{"formula": "In3B2P5", "sg": "P4/mmm, #123", "xc": "DFT-HSE06", "electronic density of states near the Fermi level (within about 0.2 eV) [states/eV per atom]": 0.281}
{"formula": "CrRh", "sg": "Pmma, #51", "case": "under +3.6% shear between [010] and [001]", "xc": "WC", "electronic density of states near the Fermi level (within about 0.2 eV) [states/eV per atom]": 1.021, "average Fermi velocity [10⁵ m/s]": 3.414}
{"formula": "RuRhAl", "sg": "Cmcm, #63", "case": "at the lattice parameters of RuCoAl", "xc": "r2SCAN+rVV10", "electronic density of states near the Fermi level (within about 0.2 eV) [states/eV per atom]": 0.893}
{"formula": "B3N2As", "sg": "P3m1, #156", "xc": "DFT-PBEsol", "electronic density of states near the Fermi level (within about 0.2 eV) [states/eV per atom]": 0.107}
{"formula": "WMo3VC5", "sg": "Amm2", "case": "+2% uniaxial strain along [001]", "xc": "DFT-r2SCAN", "electronic density of states near the Fermi level (within about 0.2 eV) [states/eV per atom]": 0.363, "energy relative to the unstrained structure [meV/atom]": 6.209, "uniaxial stress σ (positive in tension) [GPa]": 10.05}
{"formula": "Hf4Nb4Mo", "sg": "I4/mmm, #139", "case": "uniaxial strain ∥ [100]: -1.2%", "xc": "optPBE-vdW", "electronic density of states near the Fermi level (within about 0.2 eV) [states/eV per atom]": 1.498}
{"formula": "BaPt2Sb2", "sg": "I4/mmm, #139", "xc": "DFT-r2SCAN", "electronic density of states near the Fermi level (within about 0.2 eV) [states/eV per atom]": 0.425}
{"formula": "Cu2CoSn", "sg": "F-43m, #216", "case": "at the lattice parameters of Au2CoSn", "xc": "DFT-r2SCAN", "electronic density of states near the Fermi level (within about 0.2 eV) [states/eV per atom]": 0.321, "average Fermi velocity [10⁵ m/s]": 8.294, "spin polarization around the Fermi energy [%]": -22.24, "highest spin moment of any atom [Bohr magnetons]": 1.985}
{"formula": "VCoGe", "sg": "I4mm, #107", "xc": "DFT-PBEsol", "electronic density of states near the Fermi level (within about 0.2 eV) [states/eV per atom]": 0.732, "average Fermi velocity [10⁵ m/s]": 1.881, "arithmetic mean of the Voigt and Reuss shear moduli [GPa]": 74.86, "E_VRH [GPa]": 200.5, "C11 [GPa]": 304.1, "C12 [GPa]": 140.1}
{"formula": "Sc3Ag2Hg", "sg": "P4/mmm, #123", "xc": "DFT-HSE06", "electronic density of states near the Fermi level (within about 0.2 eV) [states/eV per atom]": 0.505}
{"formula": "Ti2NbCoSi4", "sg": "Pmmm, #47", "xc": "DFT-PBEsol", "electronic density of states near the Fermi level (within about 0.2 eV) [states/eV per atom]": 0.809}
{"formula": "NbSnAs", "sg": "P4/nmm, #129", "xc": "LDA (VWN)", "electronic density of states near the Fermi level (within about 0.2 eV) [states/eV per atom]": 0.388}